DFT results

GeSiO4 (space group P2/c)
functional: r2SCAN
cell volume per atom: 8 Å³ per atom

GaNb3N6 (space group Cm)
functional: r2SCAN
cell volume per atom: 12 Å³ per atom

PdMn3 (space group P63/mmc)
functional: r2SCAN
noncollinear (NCL) energy gain ΔE vs. the lowest collinear (CL) state: 18.1 meV per magnetic atom
frozen-geometry noncollinear (NCL) energy gain: 18.7 meV per magnetic atom
energy gain of noncoplanar order over the lowest coplanar or collinear state: 0.0 meV per magnetic atom
E(trial's own order) − E(lowest order found, collinear or not): 18.1 meV per magnetic atom
angle between the nearest non-collinear spins: 120 degrees
m_net per magnetic atom (spins free to rotate): 0.00 Bohr magnetons

BiNbO4 (space group Cmc21)
functional: r2SCAN
shear modulus of elasticity: 43 GPa
E: 108 GPa